Computed values

monoclinic (P21/c) Hf0.5Zr0.5O2 with Sr on 6.25% of the cation sites and compensating vacancies on 3.12% of the O sites, clamped to the polar phase's (111) plane at +2% biaxial strain, in its own lowest orientation, one quasi-random Hf15Zr15Sr2O62 cell by r2SCAN+rVV10 (remark: not checked against measurements) -> shortest edge of the pseudocubic cell 4.979 Å, middle edge of the pseudocubic cell 5.154 Å, longest edge of the pseudocubic cell 5.335 Å
HfO2 (Pca21), C on O's site next to a vacancy of O, charge -1, spin 1/2, on the O site with 3 Hf at a mean 2.10 Å and the O site with 4 Hf at a mean 2.18 Å, about C1 symmetry, nucleus: C with 4 Hf at 2.08 to 2.17 Å, part of the defect, 4.42 Å from the atom with the most spin by DD-PBE0 on HSE06 geometries (remark: this charge is never the stable one; the electron may be partly the host's own) -> isotropic ¹³C hyperfine coupling a 11.5 MHz, axial ¹³C hyperfine coupling b (A∥ = a + 2b) 5.38 MHz, net spin on the atom (in its Voronoi cell) 0.068 electrons
F-terminated wurtzite ZnO(101̄0) with 11.9 F/nm², reaction ZnCl* + F* + SiCl4(g) → ZnCl2* + SiFCl3(g) at a top Zn atom (originally bonded to 4 F and 1 O), surface area of 1.34 nm² per cell by rev-vdW-DF2//r2SCAN+rVV10 (remark: not checked against measurements; a state may be metastable; the surface is metastable, as it has a lower form) -> reaction energy of the ligand's uptake -0.91 eV
otherwise clean GaAs(110) surface, reaction AsH2* → AsH* + H* (decomposition of an adsorbed fragment; the group's H moves to a surface As atom that is three or more bonds from its site, and its As atom bonds to a surface As atom that is three or more bonds from its site) at two bonded surface atoms (Ga-AsH2 and As-H), A = 1.35 nm² per surface cell by transition-state theory on rev-vdW-DF2//r2SCAN+rVV10 (remark: r2SCAN+rVV10 missed its lab check on barriers; a lower path may exist) -> log10 of the rate constant of crossing the barrier in s⁻¹ (400 °C) 2.1, log10 of the rate constant of crossing the barrier in s⁻¹ (550 °C) 4.0, log10 of the rate constant of crossing the barrier in s⁻¹ (700 °C) 5.4
bare Mo(110), reaction Hf(OiPr)4 → C12H27HfO4* + H* (by C-H scission; Hf(OiPr)4 = tetraisopropoxohafnium), 1.54 nm² cell by RPBE//r2SCAN+rVV10 (remark: r2SCAN+rVV10 missed its lab check on barriers) -> activation barrier (from the adsorbed state) 0.82 eV, transition-state energy (relative to the separated reactants) 1.03 eV
a-Ta₂O₅ (4.7 OH/nm²), bis(dimethylamino)dimethylsilane adsorbed, A = 1.27 nm² per cell by HSE06-D3(BJ)//r2SCAN+rVV10 (remark: not checked against measurements; one patch of a glass that a learned potential made; the slab has a lower form) -> molecular adsorption energy (negative if bound) -1.48 eV
rutile GeO2 (P42/mnm), interstitial Li, in the growth that favours it most, with chemical potentials relative to the elements of -2.31 eV for Li by r2SCAN with HSE06 band edges (remark: a lower state may be missing; not checked against measurements) -> formation energy with Fermi level at valence band top (charge +1) -1.37 eV, formation energy with Fermi level in mid gap 0.51 eV
In-Ga-Zn oxide (amorphous, 10:1:1 metal atomic ratio), O atom (bonded to 3 In; 2.83 Å from the defect) at interstitial H (charge -1; as a hydroxyl; nearest metals In at 2.6 Å, In at 2.6 Å, In at 2.6 Å, In at 2.7 Å and In at 3.4 Å) by HSE06 on r2SCAN geometries (remark: such values missed their lab check; a learned potential made the glass; it may ionize in a larger cell; metals trap two of the electrons, and in HSE06 such forms are almost never as stable as charge +1) -> quadrupole coupling C_Q of ¹⁷O 6.10 MHz
Mo-substitutional Au in freestanding ML 2H-MoSe₂ by dielectric-dependent range-separated hybrid r2SCAN (remark: such values missed their lab check) -> transition level above valence band (+2/+1) -0.25 eV, transition level below conduction band (+2/+1) 2.69 eV, transition level relative to the vacuum level (+2/+1) -6.24 eV, transition level above valence band (+1/0) 0.74 eV, transition level below conduction band (+1/0) 1.70 eV, transition level relative to the vacuum level (+1/0) -5.25 eV
the second transition state in the aqueous oxidation of the Si-H bond of SiF3-H by HO2⁻, 3 further explicit waters, etchant at 1 mol/L, multistep oxidation; at this point: H-O forms, Si-H breaks and O-O breaks by B3LYP-D4/C-PCM -> Si-H distance (bond to the leaving group) 1.600 Å, magnitude of the imaginary frequency 734 cm-1
AlN, point defect Alᵢ, charge 0, spin 1/2, about Cs symmetry, nucleus: Al with 3 N at 1.85 to 2.00 Å and 6 Al at 2.30 to 2.57 Å, part of the defect, 2.3 Å from the atom with the most spin by r2SCAN on HSE06 geometries -> quadrupole coupling eQVzz/h of ²⁷Al -22.7 MHz, net spin on the atom (in its Voronoi cell) 0.159 electrons
one Na atom on free-standing monolayer 1H-MoS₂ with O substituting both S atoms of one column, initial adsorption site, periodic layer of 81 atoms per supercell by r2SCAN+rVV10 (remark: the spin state depends on the k-mesh) -> highest filled level relative to the vacuum (on the atom's side) -3.88 eV, lowest empty level relative to the vacuum (on the atom's side) -3.80 eV
AlSb, antimony vacancies, +3 charge state, 1 × 10²⁰ defects per cm³, at 300 K within the relaxation time approximation, excluding scattering by free carriers by PBEsol (partly with r2SCAN force constants) + T-matrix and Boltzmann transport (remark: the same calculation in r2SCAN missed its lab check on dopants that give free carriers; the defect's scattering is probably a little low; a lower structure may have been missed; this charge state may not be the stable one) -> phonon frequency (below which 50% of the heat is carried) 0.80 THz, phonon mean free path (below which 50% of the heat is carried) 360 nm
Ni2AuSn4 (R-3m), r2SCAN structure by r2SCAN + Boltzmann transport with a constant mean free path (remark: this method missed its lab check; the mean Hall coefficient's sign depends on the scattering that is assumed; the bands' parts of the mean Hall coefficient nearly cancel, so unequal scattering could change even its sign; so anisotropic that a polycrystal's value can lie far from the mean) -> ordinary weak-field Hall coefficient at 295 K (negative if electron-like) (field along a) -0.536 ×10⁻¹⁰ m³/C, ordinary weak-field Hall coefficient at 295 K (negative if electron-like) (field along c) 0.687 ×10⁻¹⁰ m³/C, ordinary weak-field Hall coefficient at 295 K (negative if electron-like) (averaged over directions) -0.128 ×10⁻¹⁰ m³/C
wurtzite AlN with 33.3% Gd on the cation sublattice, (0001) film under -3% biaxial strain, one quasirandom Al₃₂Gd₁₆N₄₈ supercell, lowest of the unconstrained polarization-reversal paths found, 48 f.u. reversed by HSE06 on r2SCAN+rVV10 geometries (remark: 4f levels left out) -> calculated band gap (at the transition state) 3.68 eV
reaction TaCp(CO)4(g) + Si2Cl6(g) + 11/2 H2(g) → TaSi2(s) + 5/2 C2H4(g) + 4 CO(g) + 6 HCl(g) by ωB97M-V with measured sublimation enthalpies and rev-vdW-DF2's formation energy of the solid (remark: this method missed its lab check) -> reaction enthalpy at 298 K 4.94 eV
antiparallel bilayer HfS₂ sliding from AbC AcB to AbC BaC stacking, 2 GPa pressure applied perpendicular to the layers, first letter is the lowest site, anion sites in capitals by HSE06-D3(BJ) on r2SCAN+rVV10 geometries (remark: not checked against measurements) -> change in the electrostatic potential step (vacuum above minus below) -51.4 mV, switchable 2D polarization (half the magnitude of the change in the vertical dipole per area) 0.227 pC/m
Pd (Fm3̄m, no. 225), 1/2⟨110⟩ dislocation of edge character, dislocation with b = 1/2⟨110⟩ lying along ⟨112⟩ in the (111) slip plane, periodic dipole model, 24 Å between cores by DFT-PBEsol (remark: not checked against measurements) -> lowest change in an atom's Voronoi volume from the bulk (at the core) -2.2 %, highest change in an atom's Voronoi volume from the bulk (at the core) 6.5 %, width holding 25% to 75% of the edge component's slip 10.0 Å
aqueous conversion of [MoO(O2)2(OH)]⁻ (roughly pentagonal pyramidal, singlet, ligand bound by 4 O) to [MoO(O2)2(OH)(H2O)]⁻ (pentagonal bipyramidal, singlet, ligand bound by 4 O), balanced by liquid water; ligand, in any protonation state: peroxide by r2SCAN-D4/SMD//B3LYP-D4 with no outer waters (remark: not checked against measurements) -> standard Gibbs energy change at 25 °C 4.4 kJ/mol
two-atom system of uncharged Be and Cl in free space, head-on approach along the lowest potential curve found, at the stated c.m. energy by scalar-relativistic MP2 (remark: not checked against measurements) -> distance of closest approach (at 1000 eV) 0.2647 Å, distance of closest approach (at 3000 eV) 0.1424 Å
Pb₂ZrTiO₆ (R3m, no. 160), point defect Hf_Pb, lattice site of multiplicity 3 and Wyckoff letter a, bonded to 9 O, bond lengths averaging 2.77 Å by hybrid DFT (HSE06) -> distance from the Hf atom to its nearest neighbour, O (charge +2) 1.97 Å, displacement of the Hf atom from the lattice site (charge +2) 0.68 Å, distance from the Hf atom to its nearest neighbour, O (charge +1) 1.97 Å, displacement of the Hf atom from the lattice site (charge +1) 0.70 Å
chain-C6 adsorbed on Al-terminated Al3Ti(110), chain-C6: a chain of bare carbon atoms by RPBE//rev-vdW-DF2 (remark: the same calculation in rev-vdW-DF2 missed its lab check) -> formation energy (against CH4(g) and H2(g)) 12.09 eV
short-circuited Pt(111)/wurtzite Al₀.₆₇Sc₀.₃₃N(0001)/Pt(111) capacitor, 8 cation planes thick, ordered alloy with zigzag chains of the rarer cation, fcc Pt strained to fit the film, abrupt single-domain model, with Si in place of all the outermost cations at its top interface, polarized toward the top interface by HSE06 band edges on the r2SCAN+rVV10 line-up (remark: this method missed its lab check; an electrode reconstructed) -> electron barrier (interface that the polarization points away from) 2.05 eV, electron barrier (interface that the polarization points toward) 2.78 eV, hole barrier (interface that the polarization points away from) 2.10 eV, hole barrier (interface that the polarization points toward) 1.36 eV
dehydrated amorphous SiO₂ with strained, exposed Si sites and 1.4 free OH/nm², surface Si atom (bonded to 3 O, and to S of the adsorbate; 1.0 Å below the adsorbate-free surface's top heavy atom) beside reacted EtSH (split into C2H5S (on Si) and H (on O)), surface concentration Γ = 0.69 nm⁻² by r2SCAN+rVV10 (remark: one small patch, and a learned potential made the glass; the surface is metastable, as it has a lower form; other products may be lower) -> shortest bond length Si-O 1.64 Å, longest bond length Si-O 1.65 Å, bond length Si-S (to the adsorbate) 2.14 Å